{"compound": "slab of Si(110) whose top-layer atoms are each capped with one H", "system": "etch step (*Si)(*SiH)2SiF + HF(g) + HF(g) → (*Si)(*SiH)SiF2 + *SiH2 + HF(g) (HF breaking the Si-Si chain bond, with a second HF as the proton's relay), simulation cell of 1.25 nm²", "method": "transition-state theory on RPBE//r2SCAN+rVV10", "remark": "r2SCAN+rVV10 missed its lab check on barriers; a lower path may exist", "log10 of the rate constant in s⁻¹ for reaction from the adsorbed state at 25 °C": -24.6, "log10 of the rate constant in s⁻¹ for reaction from the adsorbed state at 250 °C": -9.2}
{"compound": "otherwise clean silicon (001)-(2×1) surface", "system": "reaction CH3* + H* → CH4(g) (recombinative desorption) at neighbouring atoms of two dimers in one row (Si-CH3 and Ge-H), A = 2.36 nm² per surface cell", "method": "transition-state theory on RPBE//r2SCAN+rVV10", "remark": "r2SCAN+rVV10 missed its lab check on barriers", "log10 of the rate constant in s⁻¹ at 400 °C": -3.3, "log10 of the rate constant in s⁻¹ at 600 °C": 0.4, "log10 of the rate constant in s⁻¹ at 800 °C": 2.8, "log10 of the rate constant in s⁻¹ at 1000 °C": 4.4}
{"compound": "amorphous SiO₂ with 4.1 OH groups per square nanometer", "system": "reaction O-H* + O-Hf(OMe)3* → (O)2Hf(OMe)2* + MeOH (later ligand exchange; following O-H* + Hf(OMe)4 → O-Hf(OMe)3* + MeOH; the grafted Hf is bonded to one O and two OH of the surface), A = 1.45 nm² per surface cell", "method": "transition-state theory on r2SCAN+rVV10", "remark": "this method missed its lab check on barriers; one patch of a glass that a learned potential made; the products lie above the transition state", "log10 of the rate constant in s⁻¹ at 100 °C": 11.1, "log10 of the rate constant in s⁻¹ at 200 °C": 11.4, "log10 of the rate constant in s⁻¹ at 300 °C": 11.6, "log10 of the rate constant in s⁻¹ at 400 °C": 11.7}